1. orthorhombic ordered Sn0.5Ge0.5O2 (Cmmm, #65), (010) facet, t_film = 13.3 Å: HSE06 electron affinity χ 6.35 eV
2. monoclinic Li2MnO2F (Cc, #9), (010) facet, t_film = 4.4 Å: PBEsol electron affinity χ 3.66 eV
3. Ga2AlAs3, (11-20) film, slab thickness ca. 8 Å, Miller indices {110} referred to the underlying cubic lattice: LDA electron affinity χ 4.33 eV
4. Y2O3 (R-3c), (0001) surface, 7.6 Å film: LDA electron affinity χ 1.61 eV [experiment: Y2O3 (Ia-3): electron affinity 1.84 eV]